At the r2SCAN meta-GGA level, C_i at an asymmetric Σ27 GB in bcc Mo ((1 4̄ 1)/(1̄1 4̄ 5), 35.4°) (site ranked 3 of 67 from the most stable by a learned potential, 0.79 solute atoms per nm²) shows a nearest-neighbor C-Mo distance (shortest) of 2.15 Å, a QTAIM (Bader) atomic charge of the C solute of -1.45 e and a Voronoi cell volume of the C solute of 11.2 Å³.